{"formula": "gas-phase ligand-exchange reaction RhHF5 + BH3 → RhH2F4 + BH2F", "xc": "PW6B95-D3(BJ)//ωB97X-D3(BJ)", "remark": "not checked against measurements; a species has a lower, rearranged form; a species is a high-lying quartet, not what would really form", "enthalpy of reaction at 298 K [kJ/mol]": -220.8}
{"formula": "gas-phase ligand-exchange reaction WBr5 + SiH(CH3)3 → WHBr4 + SiBr(CH3)3", "xc": "CCSD(T)//ωB97X-D3(BJ)", "remark": "not checked against measurements; strong spin-orbit coupling is left out", "enthalpy of reaction at 298 K [kJ/mol]": -30.8}
{"formula": "protolytic elimination of CH4 from Ga(CH3)3 + CH3CH2OH to form Ga(CH3CH2O)(CH3)2 in the gas phase", "xc": "ωB97M-V//ωB97X-D3(BJ)", "enthalpy of reaction at 298 K [kJ/mol]": -89.1, "ΔG_rxn (100 °C, 1 bar) [kJ/mol]": -80.6, "ΔG_rxn (200 °C, 1 bar) [kJ/mol]": -78.0, "ΔG_rxn (300 °C, 1 bar) [kJ/mol]": -75.2, "ΔG_rxn (400 °C, 1 bar) [kJ/mol]": -72.3}
{"formula": "homogeneous gas reaction AlH(CH3)2 + F → Al(CH3)2 + HF (abstraction by F)", "xc": "PBE0-D3(BJ)//ωB97X-D3(BJ)", "enthalpy of reaction at 298 K [kJ/mol]": -212.6}
{"formula": "protolytic elimination of HI from TaHI4 + H2 to form TaH2I3 in the gas phase", "xc": "PBE0-D3(BJ)//ωB97X-D3(BJ)", "remark": "the same calculation in ωB97M-V missed its lab check on transition metals' reaction enthalpies", "enthalpy of reaction at 298 K [kJ/mol]": 124.9}
{"formula": "gas-phase ligand-exchange reaction WH2(O)Cl2 + SiH4 → WH3(O)Cl + SiH3Cl", "xc": "ωB97M-V//ωB97X-D3(BJ)", "remark": "not checked against measurements", "enthalpy of reaction at 298 K [kJ/mol]": 10.7, "ΔG_rxn (100 °C, 1 bar) [kJ/mol]": 4.6, "ΔG_rxn (200 °C, 1 bar) [kJ/mol]": 2.9, "ΔG_rxn (300 °C, 1 bar) [kJ/mol]": 1.2, "ΔG_rxn (400 °C, 1 bar) [kJ/mol]": -0.5}
{"formula": "gas-phase protolysis Ni(CH2CHCH2)Cp + HN(CH3)2 → Ni(N(CH3)2)Cp + CH3CHCH2", "xc": "PBE0-D3(BJ)//ωB97X-D3(BJ)", "remark": "the same calculation in ωB97M-V missed its lab check on transition metals' reaction enthalpies", "enthalpy of reaction at 298 K [kJ/mol]": 34.0}
{"formula": "protolytic elimination of C2H6 from Ga(C2H5)(CH3O)2 + CH3OH to form Ga(CH3O)3 in the gas phase", "xc": "PBE0-D3(BJ)//ωB97X-D3(BJ)", "enthalpy of reaction at 298 K [kJ/mol]": -51.6}
{"formula": "the gas-phase protolysis Mo(CH3O)Cl4 + CH3OH → Mo(CH3O)2Cl3 + HCl", "xc": "ωB97M-V//ωB97X-D3(BJ)", "remark": "this method missed its lab check on transition metals' reaction enthalpies", "enthalpy of reaction at 298 K [kJ/mol]": -28.1, "ΔG_rxn (100 °C, 1 bar) [kJ/mol]": -17.5, "ΔG_rxn (200 °C, 1 bar) [kJ/mol]": -14.6, "ΔG_rxn (300 °C, 1 bar) [kJ/mol]": -11.8, "ΔG_rxn (400 °C, 1 bar) [kJ/mol]": -9.1}
{"formula": "gas-phase reaction of PtCl2(CO) with H2S giving the oxidative-addition product PtH(SH)Cl2(CO)", "xc": "CCSD(T)//ωB97X-D3(BJ)", "remark": "the same calculation in ωB97M-V missed its lab check on transition metals' reaction enthalpies; a species has a lower, rearranged form", "enthalpy of reaction at 298 K [kJ/mol]": -29.7}
{"formula": "gas-phase ligand-exchange reaction Co(CH2CHCH2)(CO)3 + Al(C2H5)3 → Co(C2H5)(CO)3 + Al(CH2CHCH2)(C2H5)2", "xc": "PW6B95-D3(BJ)//ωB97X-D3(BJ)", "remark": "not checked against measurements", "enthalpy of reaction at 298 K [kJ/mol]": 59.5}
{"formula": "gas-phase reaction Hf(CH3O)(MeCp)2(CH3) + cyclo[OSiH2OSiH2OSiH2] → Hf(OSiH2OSiH2OSiH2(cyclo[C(CH3)CHCHCHCH]))(CH3O)(MeCp)(CH3)", "case": "second reactant: a molecular model of a siloxane ring of three Si; surface modeled: silica", "xc": "PW6B95-D3(BJ)//ωB97X-D3(BJ)", "remark": "not checked against measurements", "enthalpy of reaction at 298 K [kJ/mol]": 50.3}
{"formula": "gas-phase ligand exchange Ti(N(CH3)2)4 + AlI3 → Ti(N(CH3)2)3I + Al(N(CH3)2)I2", "xc": "PBE0-D3(BJ)//ωB97X-D3(BJ)", "remark": "not checked against measurements", "enthalpy of reaction at 298 K [kJ/mol]": -60.2}
{"formula": "gas-phase ligand exchange MoO2(acac)2 + BCl3 → MoO2(acac)Cl + BCl2OC(CH3)(CHC(CH3)(O))", "case": "acac: acetylacetonate", "xc": "PW6B95-D3(BJ)//ωB97X-D3(BJ)", "remark": "not checked against measurements", "enthalpy of reaction at 298 K [kJ/mol]": -81.7}
{"formula": "reaction of HfF4 with SiHCl3 to form Hf(SiCl3)F3 and HF in the gas phase", "xc": "ωB97M-V//ωB97X-D3(BJ)", "remark": "not checked against measurements; an atom bridges the metal and another atom in the product", "enthalpy of reaction at 298 K [kJ/mol]": 217.2, "ΔG_rxn (100 °C, 1 bar) [kJ/mol]": 218.6, "ΔG_rxn (200 °C, 1 bar) [kJ/mol]": 220.0, "ΔG_rxn (300 °C, 1 bar) [kJ/mol]": 221.3, "ΔG_rxn (400 °C, 1 bar) [kJ/mol]": 222.6}
{"formula": "gas-phase reaction Mo(N(CH3)2)4 + Si(OH)(NH2)3 → Mo(OSi(NH2)3)(N(CH3)2)3 + HN(CH3)2", "case": "second reactant: a molecular model of a silanol on nitride; surface modeled: silicon nitride", "xc": "r2SCAN-D4//ωB97X-D3(BJ)", "remark": "not checked against measurements; the new group bends back onto the metal, which a surface may not allow", "enthalpy of reaction at 298 K [kJ/mol]": -38.0}